| crystal | space group | case | experiment | functional | remark | result |
|---|---|---|---|---|---|---|
| Ba3Lu2O6 | I4/mmm | - | - | r2SCAN meta-GGA | - | electron band mass 1.15 m0 |
| orthorhombic TiAl<sub>3</sub>Cu<sub>12</sub> | Fmm2, No. 42 | -1% uniaxial strain along [100] | - | GGA-PBEsol | - | electronic density of states near the Fermi level (within about 0.4 eV) 0.311 states/eV per atom; strain energy 0.967 meV per atom; uniaxial stress (tension positive) -2.404 GPa |
| MnP-type iridium monosilicide | - | - | - | OFR2 | - | calculated band gap 0.00 eV |
| orthorhombic TiMnRh<sub>2</sub> | Pmmm, No. 47 | - | - | GGA-PBEsol | - | atomic volume 13.8 Å3/atom |
| rhombohedral HgB<sub>2</sub>GeO<sub>6</sub> | R-3, No. 148 | -0.75% biaxial strain in the (11-20) plane | - | HSE06 hybrid DFT | - | calculated band gap 3.95 eV |
| tetragonal Co<sub>2</sub>Pt<sub>2</sub>PdNi | P4mm, No. 99 | - | - | PBEsol+SOC | - | net magnetization 0.89 μB/atom |
| half-Heusler TiPtGe | F-43m | +0.75% uniaxial strain along [110] | - | rSCAN | doubtful | electron band mass 0.56 m0 |
| Zr4MoGa3 | I4/mcm | at 8 GPa | - | r2SCAN meta-GGA | - | relative volume variation -5.341 % |
| tetragonal Pd<sub>5</sub>Cu<sub>4</sub> | I4/mmm, No. 139 | - | - | AM05 | doubtful: it includes the strain energy of another functional's geometry | formation energy -0.07 eV atom⁻¹ |
| ZrTaV2O6 | R3 | - | - | HSE06 hybrid DFT | - | largest atomic spin magnetic moment 2.523 μ_B |
| rhombohedral SrPdBr<sub>6</sub> | R-3, No. 148 | +2% uniaxial strain along [1-100] | - | HSE06 hybrid DFT | - | c 18.79 Å; calculated density 4.451 g cm⁻³; avg. NN distance r<sub>NN</sub> 2.555 Å; minimum distance from Br to its nearest neighbors 2.471 Å; distance from bromine to the furthest atom in its first coordination sphere 2.473 Å |
| Ti2Ir3Ni2Al3 | P4mm | - | - | r2SCAN meta-GGA | - | calculated density 10.79 g cm⁻³; avg. NN distance r<sub>NN</sub> 2.565 Å; lattice parameter along the a axis 2.923 Å; c 15.69 Å; ⟨d<sub>NN</sub>⟩ (Ir site, 14-fold coordination) 2.801 Å |
| tetragonal Y<sub>2</sub>Cu<sub>2</sub>S<sub>5</sub> | P4<sub>2</sub>/m, No. 84 | - | - | PET-OMat-S (machine-learned potential) | - | atomic volume 20.2 Å3/atom |
| orthorhombic HfSn<sub>2</sub> | Cmcm, No. 63 | - | - | LAK | doubtful | electronic density of states near the Fermi level (within about 0.2 eV) 0.308 states/eV per atom |
| rhombohedral InSbO<sub>2</sub> | R-3m, No. 166 | - | - | GGA-PBEsol | - | electronic density of states near the Fermi level (within about 0.2 eV) 0.159 states/eV per atom; ⟨v<sub>F</sub>⟩ 12.07 10⁵ m/s; Hill-averaged shear modulus G<sub>H</sub> 44.53 GPa; Hill-averaged Young's modulus 119.3 GPa; C<sub>11</sub> 186.8 GPa; C<sub>12</sub> 83.32 GPa |
| rhombohedral LaCuSO | R3m, No. 160 | - | LaCuSO (P4/nmm): band gap = 3.1 eV (298 K) | SOGGA11-X | - | calculated minimum vertical band gap 5.748 eV |